Simulation summary

Calculations on an unsupported 3-cation-layer (111) slab cleaved from ferroelectric o-ZrO2 (Pca21) (polar along c, each face carrying 4 H2O per 46 Å² cell, with 1 H⁺ fewer on the positive face and 1 more on the negative face) with r2SCAN+rVV10 (remark: not checked against measurements) yield a normalised mid-film polar displacement δ/δ_bulk along the bulk displacement direction of 113 % and a magnitude of the in-plane relative cation–anion displacement in the middle of the slab of 0.264 angstrom.